Q: What does DFT-r2SCAN give for the neutral Hg vacancy (V_Hg) (site 2 of 2) in ordered Hg₀.₇₅Zn₀.₂₅Se (No. 121) (calculated in a cell of 32 atoms)?
A: The average displacement of first-nearest-neighbor atoms away from the defect site is -0.246 Å and the maximum host-atom displacement is 0.290 Å.

Task: estimate the DFT-r2SCAN result for a neutral Si-on-Sn antisite defect (Si_Sn) (site 5 of 6) in Sn₆GeSi₅ (No. 6) (calculated in a cell of 24 atoms).
Answer: average displacement of first-nearest-neighbor atoms away from the defect site -0.149 Å and maximum host-atom displacement 0.158 Å